Simulation summary

At the WC level, a (110) slab of Co-Cu-Al compound Co2CuAl3 in P4/mmm, tetragonal (10.0 Å film) shows a density of states within about 0.2 eV of the Fermi level of 0.480 states/eV per atom, a spin polarisation near the Fermi level of -11.95 % and a largest spin moment on one atom of 0.700 μB.